First-principles data

At the LAK ΔSCF on r2SCAN geometries level, non-crystalline In-Zn oxide of metal composition In:Zn = 1:3 (defect-free, quenched sample 1) (remark: such values missed their lab check; a learned potential made the glass) shows a change in the mean O 1s − In 3d binding energy difference relative to crystalline In2O3 of -0.04 eV and a change in the mean O 1s − Zn 2p binding energy difference relative to crystalline ZnO of -0.60 eV.
According to r2SCAN ΔSCF, amorphous In-Ga oxide (In:Ga = 1:1) (defect-free, quenched sample 4) (remark: such values missed their lab check; a learned potential made the glass) has a change in the mean O 1s − In 3d binding energy difference relative to crystalline In2O3 of 0.10 eV and an avg. O 1s − Ga 2p BE separation shift (sample minus β-Ga2O3 crystal) of -0.27 eV.
At the r2SCAN ΔSCF level, low-density amorphous InGaZnO4 (5.24 g/cm³) (defect-free, quenched sample 5) (remark: such values missed their lab check; a learned potential made the glass) shows a change in the mean O 1s − In 3d binding energy difference relative to crystalline In2O3 of 0.04 eV, an avg. O 1s − Ga 2p BE separation shift (sample minus β-Ga2O3 crystal) of -0.27 eV and a change in the mean O 1s − Zn 2p binding energy difference relative to crystalline ZnO of -0.37 eV.
According to HSE06 ΔSCF on r2SCAN geometries, amorphous indium gallium zinc oxide with an atomic ratio of In:Ga:Zn = 2:1:1 (defect-free, quenched sample 6) (remark: such values missed their lab check; a learned potential made the glass) has a change in the mean O 1s − In 3d binding energy difference relative to crystalline In2O3 of 0.07 eV, an avg. O 1s − Ga 2p BE separation shift (sample minus β-Ga2O3 crystal) of -0.34 eV and a change in the mean O 1s − Zn 2p binding energy difference relative to crystalline ZnO of -0.48 eV.
According to r2SCAN ΔSCF, amorphous indium gallium zinc oxide with an atomic ratio of In:Ga:Zn = 2:2:1 (defect-free, quenched sample 4) (remark: such values missed their lab check; a learned potential made the glass) has a change in the mean O 1s − In 3d binding energy difference relative to crystalline In2O3 of 0.12 eV, an avg. O 1s − Ga 2p BE separation shift (sample minus β-Ga2O3 crystal) of -0.23 eV and a change in the mean O 1s − Zn 2p binding energy difference relative to crystalline ZnO of -0.36 eV.
According to HSE06 ΔSCF on r2SCAN geometries, non-crystalline In-Ga oxide of metal composition In:Ga = 1:2 (defect-free, quenched sample 1) (remark: such values missed their lab check; a learned potential made the glass) has a change in the mean O 1s − In 3d binding energy difference relative to crystalline In2O3 of 0.11 eV and an avg. O 1s − Ga 2p BE separation shift (sample minus β-Ga2O3 crystal) of -0.31 eV.
At the r2SCAN ΔSCF level, amorphous indium gallium zinc oxide with an atomic ratio of In:Ga:Zn = 3:1:2 (defect-free, quenched sample 5) (remark: such values missed their lab check; a learned potential made the glass) shows a change in the mean O 1s − In 3d binding energy difference relative to crystalline In2O3 of 0.12 eV, an avg. O 1s − Ga 2p BE separation shift (sample minus β-Ga2O3 crystal) of -0.32 eV and a change in the mean O 1s − Zn 2p binding energy difference relative to crystalline ZnO of -0.31 eV.
At the LAK ΔSCF on r2SCAN geometries level, a-In2O3 (defect-free, quenched sample 4) (remark: such values missed their lab check; a learned potential made the glass) shows a change in the mean O 1s − In 3d binding energy difference relative to crystalline In2O3 of -0.11 eV.
At the LAK ΔSCF on r2SCAN geometries level, amorphous indium gallium zinc oxide with an atomic ratio of In:Ga:Zn = 1:1:2 (defect-free, quenched sample 6) (remark: such values missed their lab check; a learned potential made the glass) shows a change in the mean O 1s − In 3d binding energy difference relative to crystalline In2O3 of 0.06 eV, an avg. O 1s − Ga 2p BE separation shift (sample minus β-Ga2O3 crystal) of -0.34 eV and a change in the mean O 1s − Zn 2p binding energy difference relative to crystalline ZnO of -0.37 eV.
At the r2SCAN ΔSCF level, non-crystalline In-Zn oxide of metal composition In:Zn = 1:1 (defect-free, quenched sample 2) (remark: such values missed their lab check; a learned potential made the glass) shows a change in the mean O 1s − In 3d binding energy difference relative to crystalline In2O3 of -0.14 eV and a change in the mean O 1s − Zn 2p binding energy difference relative to crystalline ZnO of -0.45 eV.
According to LAK ΔSCF on r2SCAN geometries, non-crystalline In-Ga oxide of metal composition In:Ga = 3:1 (defect-free, quenched sample 1) (remark: such values missed their lab check; a learned potential made the glass) has a change in the mean O 1s − In 3d binding energy difference relative to crystalline In2O3 of 0.00 eV and an avg. O 1s − Ga 2p BE separation shift (sample minus β-Ga2O3 crystal) of -0.46 eV.
At the r2SCAN ΔSCF level, amorphous In-Ga-Zn oxide (In:Ga:Zn = 10:1:1) (defect-free, quenched sample 2) (remark: such values missed their lab check; a learned potential made the glass) shows a change in the mean O 1s − In 3d binding energy difference relative to crystalline In2O3 of -0.14 eV, an avg. O 1s − Ga 2p BE separation shift (sample minus β-Ga2O3 crystal) of -0.54 eV and a change in the mean O 1s − Zn 2p binding energy difference relative to crystalline ZnO of -0.63 eV.
At the LAK ΔSCF on r2SCAN geometries level, amorphous indium gallium zinc oxide with an atomic ratio of In:Ga:Zn = 3:1:1 (defect-free, quenched sample 3) (remark: such values missed their lab check; a learned potential made the glass) shows a change in the mean O 1s − In 3d binding energy difference relative to crystalline In2O3 of 0.02 eV, an avg. O 1s − Ga 2p BE separation shift (sample minus β-Ga2O3 crystal) of -0.42 eV and a change in the mean O 1s − Zn 2p binding energy difference relative to crystalline ZnO of -0.43 eV.